First-principles data

[r²SCAN] V6Mo3Cr (P21/m): volume = 13.8 Å³ per atom
[r²SCAN] MgRh2Se4 (Fd-3m): volume = 21.4 Å³ per atom